Task: estimate the HSE result for C5 Mo1 Si3 Ta1 [R3m].
Answer: computed band gap 0.0 eV